Calculated properties

Formula & Case & Method & Remark & Result \\
\hline
free-standing rock-salt (Fm-3m) MgO(110) slab with 10 cation layers & 2×2 cell, with 1 × (O replaced by 2 F) on each face per 50 Å² cell & r2SCAN+rVV10 & not checked against measurements & σ_surf along the 5.92 Å cell vector (tension-positive convention) -3.51 N/m; surface stress perpendicular to the 5.92 Å cell edge (tensile positive) 2.93 N/m; absolute value of the shear surface stress τxy with x parallel to the 5.92 Å lattice vector 0.09 N/m \\
adsorbed Rh(CH₂CHCH₂)₂ on Rh(211) & - & rev-vdW-DF2 & - & shortest Rh_ads–Rh_surf distance 2.64 Å; shortest C-Rh distance (adsorbate C, surface Rh) 2.11 Å; shortest H-Rh distance (adsorbate H, surface Rh) 1.98 Å; longest Rh–C bond in the adsorbed species 2.24 Å; largest C-C bond length inside the adsorbate 1.48 Å; C–H bond distance in the adsorbate 1.14 Å \\